Calculated properties

- amorphous SiO2 surface with OH at an areal density of 4.1 nm⁻², O atom (in ClH2OSi; bonded to H and Si; donating an H bond to O) of the adsorbed product of the step O-SiHCl2* + H2O → O-SiHCl(OH)* + HCl (earlier: SiHCl3 binds at O-H and loses Cl as HCl), coverage = 0.69/nm2: PBEsol ΔSCF on r2SCAN+rVV10 geometries (remark: its lab check passed, but had no case like this; one small patch, and a learned potential made the glass; the surface is metastable, as it has a lower form; the product may have lower forms) O 1s core-level binding energy (CLBE, from the surface's pre-adsorption vacuum level, aligned to one measured peak) 538.21 eV, binding energy offset of the oxygen 1s photoemission peak from the substrate's own peak 0.05 eV